We ran HSE06-D3(BJ)//r2SCAN+rVV10 on the reaction La(acac)* + Cl* + Hacac(g) → La(acac)2* + HCl(g) at a top La atom (originally bonded to 8 Cl) on (10-10) surface of LaCl3 (1.96 nm² cell) (remark: not checked against measurements) and found that its ΔE of ligand uptake is -0.17 eV.
When the reaction CuCl* + PEt3(g) → CuCl(PEt3)* at the added Cu atom (originally bonded to 3 Cu) on Cu(111) with an adatom (1.37 nm² cell) is calculated with RPBE//r2SCAN+rVV10 (remark: not checked against measurements), the ΔE of ligand uptake is -0.79 eV.